Calculated properties

* bare Ag(111) substrate, ordered monolayer of the phosphonic acid C11H25O3P (R-PO(OH)2 → RPO3H* + ½ H2, R = undecyl), molecular coverage 3.47 nm⁻², 1 per periodic cell: rev-vdW-DF2 number of gauche torsions along the tails, N_g 0 per cell, mean number of adsorbate–substrate bonds 3 per molecule, average distance from the adsorbate's O to the surface Ag atoms it is bonded to 2.40 Å
* bare Ni(111) substrate, ordered monolayer of the amine C18H39N (R-NH2 → RNH2*, R = octadecyl), molecular coverage 4.81 nm⁻², 1 per periodic cell: rev-vdW-DF2 number of gauche torsions along the tails, N_g 0 per cell, mean number of adsorbate–substrate bonds 1 per molecule, adsorbate nitrogen to surface nickel bond length 2.04 Å
* clean NiAl(110), ordered monolayer of the thiol C8H18S (R-SH → RS* + ½ H2, R = octyl), molecular coverage 3.46 nm⁻², 2 per periodic cell: rev-vdW-DF2 number of gauche torsions along the tails, N_g 0 per cell, mean number of adsorbate–substrate bonds 2 per molecule, average distance from the adsorbate's S to the surface Ni atoms it is bonded to 2.28 Å, average distance from the adsorbate's S to the surface Al atoms it is bonded to 2.37 Å
* clean rutile TiO₂(110) slab, ordered monolayer of the alcohol C12H26O (R-OH → RO* + H*, R = dodecyl, H* on a surface anion), molecular coverage 2.61 nm⁻², 1 per periodic cell: rev-vdW-DF2 (remark: sensitive to the slab's thickness) number of gauche torsions along the tails, N_g 0 per cell, mean number of adsorbate–substrate bonds 1 per molecule, adsorbate oxygen to surface titanium bond length 1.83 Å
* bare TiC(100), ordered monolayer of the thiol C10H5F17S (R-SH → RS* + ½ H2, R = 1H,1H,2H,2H-perfluorodecyl), 2.68 molecules per nm², 1 per cell: rev-vdW-DF2 number of gauche torsions along the tails, N_g 0 per cell, mean number of adsorbate–substrate bonds 3 per molecule, adsorbate sulfur to surface carbon bond length 1.81 Å, average distance from the adsorbate's S to the surface Ti atoms it is bonded to 2.54 Å
* clean alpha-Al₂O₃ (1-102), ordered monolayer of the alcohol C4H10O (R-OH → RO* + H*, R = butyl, H* on a surface anion), molecular coverage 2.74 nm⁻², 2 per periodic cell: rev-vdW-DF2 (remark: protons moved, so the layer isn't quite the equation's product) number of gauche torsions along the tails, N_g 0 per cell, mean number of adsorbate–substrate bonds 1 per molecule, average distance from the adsorbate's O to the surface Al atoms it is bonded to 1.87 Å
* clean hexagonal La₂O₃(0001) slab, ordered monolayer of the sulfonic acid C4H10O3S (R-SO3H → RSO3* + H*, R = butyl, H* on a surface anion), molecular coverage 3.74 nm⁻², 2 per periodic cell: rev-vdW-DF2 (remark: includes a rearrangement of the surface) number of gauche torsions along the tails, N_g 0 per cell, mean number of adsorbate–substrate bonds 4 per molecule, average distance from the adsorbate's O to the surface La atoms it is bonded to 2.83 Å
* unmodified ZrO₂(001) in the monoclinic phase, ordered monolayer of the amine C8H19N (R-NH2 → RNH2*, R = octyl), molecular coverage 3.73 nm⁻², 1 per periodic cell: rev-vdW-DF2 number of gauche torsions along the tails, N_g 0 per cell, mean number of adsorbate–substrate bonds 1 per molecule, adsorbate nitrogen to surface zirconium bond length 2.40 Å